{"compound": "PdNi", "space_group": "P3m1", "method": "r²SCAN", "calculated band gap [eV]": 0.0}
{"compound": "NaCrSe₂", "space_group": "R3m", "system": "(112̄0) surface, 3.7 Å thick", "method": "HSE03", "maximum atom-resolved spin moment [μB]": 3.290}
{"compound": "Sc₅RuAu₄", "space_group": "P4/mmm", "system": "Lu_Sc center (site 1 of 3), 5% Lu doping", "method": "PBEsol", "remark": "doubtful: the k-mesh, or the interpolation on it, may be too coarse", "DOS near EF (about ±0.4 eV) [states/eV per atom]": 0.714}
{"compound": "Rb₂CdO₂", "space_group": "Pbcn", "method": "r²SCAN", "volume per atom [Å^3/atom]": 21}